{"formula": "MoWS₂Se₂", "sg": "P6̄m2", "xc": "r2SCAN+D3(BJ)", "electron effective mass [electron masses]": 0.59}
{"formula": "Tl2CuAuI6", "sg": "I4/mmm", "xc": "r²SCAN", "electron effective mass [electron masses]": 0.22}
{"formula": "C₂₂H₁₂S₄", "sg": "P1̄", "xc": "LDA", "electron effective mass [electron masses]": 3.80}
{"formula": "PbWO4", "sg": "I41/amd", "xc": "r²SCAN", "electron effective mass [electron masses]": 0.92}
{"formula": "BaMgAg2As2O8", "sg": "P-3", "case": "on the lattice of BaMgAg2V2O8", "xc": "GGA-PBEsol", "electron effective mass [electron masses]": 0.33}
{"formula": "Yb₄Sb₂O", "sg": "I4/mmm", "case": "same cell size and shape as Yb₄As₂O", "xc": "r²SCAN", "electron effective mass [electron masses]": 0.12}
{"formula": "C₁₀H₄Cl₂N₄Se₄", "sg": "P2₁/c", "xc": "r2SCAN+D3(BJ)", "remark": "doubtful", "electron effective mass [electron masses]": 0.78}
{"formula": "PbLa₂I₂", "sg": "R3̄m", "xc": "r2SCAN+D3(BJ)", "electron effective mass [electron masses]": 0.41}
{"formula": "Cs2PdS2", "sg": "Cmc21", "xc": "r²SCAN", "electron effective mass [electron masses]": 1.03}
{"formula": "ZnCaBaSe₃", "sg": "Cm", "xc": "GGA-PBEsol", "remark": "doubtful", "electron effective mass [electron masses]": 0.22}
{"formula": "WMo3S6Se2", "sg": "Imm2", "case": "+3.6% shear strain between [001] and [100]", "xc": "r2SCAN+D3(BJ)", "electron effective mass [electron masses]": 0.62}
{"formula": "AsFCl₂", "sg": "Cm", "case": "under an applied pressure of 4 GPa", "xc": "rev-vdW-DF2", "electron effective mass [electron masses]": 0.65}
{"formula": "SrCaPd2O6", "sg": "Amm2", "case": "-2.4% uniaxial strain along [010], other dimensions held", "xc": "LAK", "remark": "doubtful", "electron effective mass [electron masses]": 1.37}
{"formula": "carbon diselenide (CSe₂)", "sg": "P4₂/mnm", "case": "under an applied pressure of 1.5 GPa", "xc": "HLE17", "remark": "doubtful", "electron effective mass [electron masses]": 1.17}
{"formula": "SnTiPb₂O₆", "sg": "P4/mmm", "xc": "GGA-PBEsol", "remark": "doubtful", "electron effective mass [electron masses]": 0.71}
{"formula": "Cu₃Lu₃SeS₅", "sg": "P31m", "case": "applied [11̄00]–[112̄0] shear of +1.5%", "xc": "r2SCAN+D4", "remark": "doubtful", "electron effective mass [electron masses]": 0.70}
{"formula": "Cd5HgS3Se3", "sg": "P3m1", "xc": "PBEsol+D3(BJ)", "remark": "doubtful: the gap is so narrow that the bands may be inverted", "electron effective mass [electron masses]": 0.05}
{"formula": "Zn₄Te₂SSe", "sg": "Cm", "xc": "HSE", "electron effective mass [electron masses]": 0.17}
{"formula": "Zn₂HgBeTe₄", "sg": "R3m", "xc": "GGA-PBEsol", "electron effective mass [electron masses]": 0.07}
{"formula": "C₆H₅PO₃", "sg": "P2₁/m", "case": "under an applied pressure of 1 GPa", "xc": "rVV10", "remark": "doubtful", "electron effective mass [electron masses]": 1.97}
{"formula": "Ba4AgAuO6", "sg": "Cmcm", "case": "at 20 GPa", "xc": "r²SCAN", "electron effective mass [electron masses]": 0.97}
{"formula": "CdPb₄Se₃Te₂", "sg": "R3̄m", "xc": "optB88-vdW", "electron effective mass [electron masses]": 0.18}
{"formula": "Al₇InAs₇P", "sg": "Cm", "xc": "GGA-PBEsol", "remark": "doubtful", "electron effective mass [electron masses]": 0.32}
{"formula": "SnHf₄S₉Se", "sg": "P3m1", "xc": "TASK", "electron effective mass [electron masses]": 0.59}